Calculated properties

| crystal | case | theory | remark | result |
|---|---|---|---|---|
| reaction TiCpCl3* + SiI3* → TiCpCl2* + SiClI3* on Si-terminated C54-TiSi2(111) | - | harmonic transition-state theory on RPBE//rev-vdW-DF2 | DFT didn't follow the whole path; further bonds break past the saddle | log10 of the forward rate constant in s⁻¹ at 200 °C, per site at unit coverages -5.5; log10 of the forward rate constant in s⁻¹ at 300 °C, per site at unit coverages -2.6; log10 of the forward rate constant in s⁻¹ at 400 °C, per site at unit coverages -0.4; log10(k_rev/s⁻¹) at 300 °C, per site at unit coverages 6.2 |
| gaseous In(SH) | name: (sulfanyl)indium | ωB97M-V without VV10//ωB97X-D3(BJ) | - | permanent dipole moment 2.52 D |
| non-crystalline Si3N4 with areal densities of 4.3 F and 4.3 NH per square nanometre | (dimethylamino)trimethylsilane adsorbed, 1.16 nm² cell, gas at 10 Pa | transition-state theory on rev-vdW-DF2//r²SCAN+rVV10 | not checked against measurements; one patch of a glass that a learned potential made; the slab has a lower form | log10 θeq of the intact molecule at 250 °C, neglecting reactions -8.0 |
| zinc-blende boron nitride | antimony replacing boron (Sb(B)), neutral, 1e20 defects/cm³ | r²SCAN + T-matrix and Boltzmann transport | this method missed its lab check | average rate of phonon scattering by defects at 3 THz 4.4 ns⁻¹; average rate of phonon scattering by defects at 4 THz 29 ns⁻¹; average rate of phonon scattering by defects at 6 THz 680 ns⁻¹; average rate of phonon scattering by defects at 8 THz 220 ns⁻¹; average rate of phonon scattering by defects at 12 THz 230 ns⁻¹; average rate of phonon scattering by defects at 16 THz 180 ns⁻¹ |